1. Co3Cu (I4/mmm), -1.6% biaxial strain in the (110) plane: DFT (PBEsol) volume 11 Å³ per atom
2. Cr2Ge2O7 (C2/m): PBE+U volume 12 Å³ per atom
3. LiNiOS (R3m), at 16 GPa: RPBE volume 10 Å³ per atom
4. Ga2B3N4As (R3m): PBE+D3(BJ) volume 9 Å³ per atom
5. MgTe2Zn (R-3m): DFT (PBEsol) volume 24 Å³ per atom
6. C3Ge5 (P3m1): DFT (PBEsol) volume 15 Å³ per atom
7. MoSi8Ti3 (C222), -0.5% biaxial strain in the (001) plane: DFT (PBEsol) volume 14 Å³ per atom
8. Mo4TaTiW2 (R-3m): EAM (force field) volume 16 Å³ per atom